Calculated properties

We ran DFT-LDA on Al3B5N8 (Pmm2) and found that its volume is 10.0 Å³ per atom.
We ran BLYP on BaAl2ZrO6 (P4/mmm) and found that its calculated smallest direct gap is 2.195 eV.
We ran GGA-PBEsol on NiCu8Sb3 (I-4m2) (-0.5% uniaxial strain along [001]) and found that its density of states within about 0.4 eV of the Fermi level is 0.372 states/eV per atom, its energy relative to the unstrained cell is 0.155 meV/atom and its uniaxial stress, positive in tension is -0.520 GPa.
We ran SCAN on MgCd2PAs (P3m1) (+2.4% uniaxial strain along [11-20]) and found that its energy relative to the unstrained cell is 1.778 meV/atom and its uniaxial stress, positive in tension is 1.214 GPa.
We ran GGA-PBEsol on WGa3 (I4/mmm) and found that its density of states within about 0.2 eV of the Fermi level is 0.727 states/eV per atom and its mean Fermi velocity is 3.525 10⁵ m/s.
When stannite Cu2FeSnS4 (uniaxial strain ∥ [110]: +4.5%) is calculated with DFT-LDA, the calculated band gap is 0.00 eV. Experimentally, unstrained Cu2FeSnS4 (I-42m) has a band gap of 1.3 eV.
When TiSi4C5 (P3m1) is calculated with GFN1-xTB (tight binding), the volume is 11.3 Å³ per atom.
When Cu3S2Se (P-6m2) (uniaxial strain ∥ [0001]: -2.4%) is calculated with GGA-PBEsol, the lattice constant a is 3.810 Å, the lattice constant c is 16.16 Å, the density is 5.457 g/cm³, the mean distance to the nearest neighbour is 2.230 Å, the shortest distance from S to its first shell of neighbours is 2.200 Å and the longest distance from S to its first shell of neighbours is 2.278 Å.